Computed values

crystal	space group	functional	result
tetragonal SrMg₂PtSi	I4mm, No. 107	DFT (r2SCAN)	nearest neighbours (Pt–Si) 2.37 Å; nearest neighbours (Mg–Pt) 2.72 Å; nearest neighbours (Sr–Si) 3.34 Å
orthorhombic AgCuPO₄	Pbca, No. 61	DFT (r2SCAN)	nearest neighbours (P–O) 1.53 Å; nearest neighbours (Cu–O) 1.91 Å; nearest neighbours (Ag–O) 2.32 Å